First-principles data

| crystal | space group | method | result |
|---|---|---|---|
| Sc$_{2}$CoCu$_{2}$ | I4/mmm, #139 | r2SCAN | unscreened plasma energy of free electrons 3.93 eV; least unscreened plasma energy over polarisations 3.14 eV; lowest plasmon 13.40 eV; sunlight absorbed by an opaque piece 48 %; daylight through a 10 nm film 32 %; width of hyperbolic range 0.00 eV |
| Ti$_{2}$RuS$_{4}$ | C2/m, #12 | r2SCAN | unscreened plasma energy of free electrons 2.79 eV; least unscreened plasma energy over polarisations 2.28 eV; lowest plasmon 8.57 eV; sunlight absorbed by an opaque piece 52 %; daylight through a 10 nm film 38 %; width of hyperbolic range 0.00 eV |
| Sc$_{2}$Pt$_{5}$Zn | Pbam, #55 | r2SCAN | unscreened plasma energy of free electrons 2.20 eV; least unscreened plasma energy over polarisations 2.04 eV; lowest plasmon 11.84 eV; sunlight absorbed by an opaque piece 41 %; daylight through a 10 nm film 9 %; width of hyperbolic range 0.00 eV |
| Mg$_{4}$Pt$_{15}$In | P4/mmm, #123 | r2SCAN | unscreened plasma energy of free electrons 5.14 eV; least unscreened plasma energy over polarisations 4.28 eV; lowest plasmon 19.83 eV; plasmonic quality −ε1/ε2 at 633 nm 0.15; sunlight absorbed by an opaque piece 32 %; daylight through a 10 nm film 15 % |
| KCuCoSe3 | P21/m | r2SCAN | unscreened plasma energy of free electrons 1.85 eV; least unscreened plasma energy over polarisations 0.42 eV; lowest plasmon 16.36 eV; sunlight absorbed by an opaque piece 65 %; daylight through a 10 nm film 39 %; width of hyperbolic range 0.05 eV |
| YSc3Hf2N6 | C2/m | r2SCAN | unscreened plasma energy of free electrons 5.52 eV; least unscreened plasma energy over polarisations 5.32 eV; lowest plasmon 2.08 eV; width of clear window above plasmon 0.80 eV; plasmonic quality −ε1/ε2 at 633 nm 1.9; sunlight absorbed by an opaque piece 39 % |
| Pt2Cu3Zn3 | Pmmm | r2SCAN | unscreened plasma energy of free electrons 6.64 eV; least unscreened plasma energy over polarisations 5.50 eV; plasmonic quality −ε1/ε2 at 633 nm 0.88; sunlight absorbed by an opaque piece 29 %; daylight through a 10 nm film 35 %; width of hyperbolic range 0.00 eV |
| TiNbSi2As2 | P4mm | r2SCAN | unscreened plasma energy of free electrons 3.55 eV; least unscreened plasma energy over polarisations 2.12 eV; lowest plasmon 19.99 eV; sunlight absorbed by an opaque piece 50 %; daylight through a 10 nm film 18 %; width of hyperbolic range 0.00 eV |
| Dy$_{2}$OsB$_{6}$ | Pbam, #55 | r2SCAN | unscreened plasma energy of free electrons 1.70 eV; least unscreened plasma energy over polarisations 1.25 eV; lowest plasmon 20.24 eV; sunlight absorbed by an opaque piece 56 %; daylight through a 10 nm film 27 %; width of hyperbolic range 0.00 eV |
| Ca$_{2}$YHfBi$_{4}$ | P2/m, #10 | r²SCAN+rVV10 | unscreened plasma energy of free electrons 2.81 eV; least unscreened plasma energy over polarisations 2.18 eV; lowest plasmon 14.10 eV; sunlight absorbed by an opaque piece 58 %; daylight through a 10 nm film 47 %; width of hyperbolic range 0.00 eV |
| Ta$_{13}$Mo$_{3}$ | Amm2, #38 | r2SCAN | unscreened plasma energy of free electrons 6.96 eV; least unscreened plasma energy over polarisations 6.85 eV; lowest plasmon 22.70 eV; plasmonic quality −ε1/ε2 at 633 nm 0.04; sunlight absorbed by an opaque piece 34 %; daylight through a 10 nm film 27 % |
| Ca3Ag5 | P-62m | r2SCAN | unscreened plasma energy of free electrons 5.14 eV; least unscreened plasma energy over polarisations 4.97 eV; lowest plasmon 9.03 eV; plasmonic quality −ε1/ε2 at 633 nm 1.8; sunlight absorbed by an opaque piece 26 %; daylight through a 10 nm film 48 % |
| BiTiS2 | P2/c | r2SCAN | unscreened plasma energy of free electrons 4.97 eV; least unscreened plasma energy over polarisations 3.98 eV; lowest plasmon 7.61 eV; plasmonic quality −ε1/ε2 at 633 nm 0.04; sunlight absorbed by an opaque piece 44 %; daylight through a 10 nm film 40 % |
| YScNiRu | P4mm, #99 | r2SCAN | unscreened plasma energy of free electrons 3.66 eV; least unscreened plasma energy over polarisations 3.08 eV; lowest plasmon 11.55 eV; plasmonic quality −ε1/ε2 at 633 nm 0.22; sunlight absorbed by an opaque piece 41 %; daylight through a 10 nm film 35 % |
| ScNiIr | Imma | r2SCAN | unscreened plasma energy of free electrons 3.97 eV; least unscreened plasma energy over polarisations 3.85 eV; plasmonic quality −ε1/ε2 at 633 nm 0.22; sunlight absorbed by an opaque piece 35 %; daylight through a 10 nm film 16 %; width of hyperbolic range 0.00 eV |
| MgNb$_{3}$Ir$_{4}$ | P4/mmm, #123 | r2SCAN | unscreened plasma energy of free electrons 6.58 eV; least unscreened plasma energy over polarisations 6.03 eV; lowest plasmon 13.29 eV; sunlight absorbed by an opaque piece 37 %; daylight through a 10 nm film 14 %; width of hyperbolic range 0.00 eV |
| Y$_{8}$Ge$_{3}$SbTe$_{4}$ | R$\bar{3}$m, #166 | r²SCAN+rVV10 | unscreened plasma energy of free electrons 2.71 eV; least unscreened plasma energy over polarisations 2.61 eV; lowest plasmon 0.71 eV; width of clear window above plasmon 0.19 eV; sunlight absorbed by an opaque piece 63 %; daylight through a 10 nm film 39 % |
| YMgPt2 | P4/mmm | r2SCAN | unscreened plasma energy of free electrons 6.52 eV; least unscreened plasma energy over polarisations 5.80 eV; lowest plasmon 12.40 eV; plasmonic quality −ε1/ε2 at 633 nm 1.4; sunlight absorbed by an opaque piece 27 %; daylight through a 10 nm film 41 % |
| Ni2PtCu5 | I4/mmm | r2SCAN | unscreened plasma energy of free electrons 4.71 eV; least unscreened plasma energy over polarisations 4.30 eV; plasmonic quality −ε1/ε2 at 633 nm 0.54; sunlight absorbed by an opaque piece 32 %; daylight through a 10 nm film 25 %; width of hyperbolic range 0.00 eV |
| YPdPtAg | Pmmm, #47 | r2SCAN | unscreened plasma energy of free electrons 3.60 eV; least unscreened plasma energy over polarisations 3.43 eV; lowest plasmon 11.96 eV; sunlight absorbed by an opaque piece 43 %; daylight through a 10 nm film 21 %; width of hyperbolic range 0.00 eV |
| Sr$_{3}$Zn$_{3}$Ga$_{2}$ | Cmcm, #63 | r2SCAN | unscreened plasma energy of free electrons 3.02 eV; least unscreened plasma energy over polarisations 2.03 eV; lowest plasmon 11.28 eV; plasmonic quality −ε1/ε2 at 633 nm 0.19; sunlight absorbed by an opaque piece 41 %; daylight through a 10 nm film 28 % |
| CaMg$_{5}$Sn$_{2}$ | Immm, #71 | r2SCAN | unscreened plasma energy of free electrons 2.96 eV; least unscreened plasma energy over polarisations 2.66 eV; lowest plasmon 11.87 eV; sunlight absorbed by an opaque piece 43 %; daylight through a 10 nm film 14 %; width of hyperbolic range 0.00 eV |
| Zr$_{6}$Rh$_{5}$Au | Immm, #71 | r2SCAN | unscreened plasma energy of free electrons 4.74 eV; least unscreened plasma energy over polarisations 4.16 eV; lowest plasmon 11.71 eV; plasmonic quality −ε1/ε2 at 633 nm 0.64; sunlight absorbed by an opaque piece 37 %; daylight through a 10 nm film 46 % |
| TiPdPtGa | F$\bar{4}$3m, #216 | r2SCAN | unscreened plasma energy of free electrons 3.99 eV; lowest plasmon 13.52 eV; sunlight absorbed by an opaque piece 47 %; daylight through a 10 nm film 30 %; mean interband ε2 from 800 to 2500 nm 35 |
| Mg$_{3}$Au$_{4}$Al | P4/mmm, #123 | r2SCAN | unscreened plasma energy of free electrons 8.24 eV; least unscreened plasma energy over polarisations 7.97 eV; lowest plasmon 15.05 eV; plasmonic quality −ε1/ε2 at 633 nm 1.6; sunlight absorbed by an opaque piece 17 %; daylight through a 10 nm film 19 % |
| Y3Pt4Ga2 | C2/m | r2SCAN | unscreened plasma energy of free electrons 3.96 eV; least unscreened plasma energy over polarisations 2.84 eV; lowest plasmon 12.92 eV; plasmonic quality −ε1/ε2 at 633 nm 0.40; sunlight absorbed by an opaque piece 40 %; daylight through a 10 nm film 40 % |
| Mg$_{3}$Ni$_{2}$Ga$_{3}$ | Cmcm, #63 | r2SCAN | unscreened plasma energy of free electrons 5.57 eV; least unscreened plasma energy over polarisations 4.15 eV; lowest plasmon 14.10 eV; plasmonic quality −ε1/ε2 at 633 nm 0.74; sunlight absorbed by an opaque piece 30 %; daylight through a 10 nm film 29 % |
| TaPt$_{9}$Al$_{2}$ | P4/mmm, #123 | r2SCAN | unscreened plasma energy of free electrons 2.92 eV; sunlight absorbed by an opaque piece 42 %; daylight through a 10 nm film 10 %; width of hyperbolic range 0.00 eV; mean interband ε2 from 800 to 2500 nm 27 |
| Sc$_{2}$Ni$_{3}$Rh | R$\bar{3}$m, #166 | r2SCAN | unscreened plasma energy of free electrons 3.92 eV; lowest plasmon 9.70 eV; plasmonic quality −ε1/ε2 at 633 nm 0.33; sunlight absorbed by an opaque piece 35 %; daylight through a 10 nm film 17 %; width of hyperbolic range 0.00 eV |
| In$_{2}$Ga$_{7}$ | P$\bar{3}$1m, #162 | r2SCAN | unscreened plasma energy of free electrons 9.49 eV; least unscreened plasma energy over polarisations 8.68 eV; lowest plasmon 12.89 eV; plasmonic quality −ε1/ε2 at 633 nm 0.64; sunlight absorbed by an opaque piece 16 %; daylight through a 10 nm film 8 % |
| Cr$_{23}$C$_{6}$ | Fm$\bar{3}$m, #225 | r2SCAN | unscreened plasma energy of free electrons 0.96 eV; least unscreened plasma energy over polarisations 0.79 eV; lowest plasmon 13.03 eV; sunlight absorbed by an opaque piece 41 %; daylight through a 10 nm film 14 %; mean interband ε2 from 800 to 2500 nm 47 |
| Sc5GeS4 | I4/m | r2SCAN | unscreened plasma energy of free electrons 4.82 eV; least unscreened plasma energy over polarisations 4.62 eV; lowest plasmon 18.89 eV; sunlight absorbed by an opaque piece 50 %; daylight through a 10 nm film 48 %; width of hyperbolic range 0.00 eV |